First-principles data

compound	symmetry	functional	bulk modulus B [GPa]
Sc7GeS5	Cmcm	r2SCAN	100
sulvanite Cu3VS4	P-43m	r2SCAN+rVV10	50
Fe7Si4O16	P2_1/c	r2SCAN+U	137
Mg2Fe2O5	Cmcm	r2SCAN	180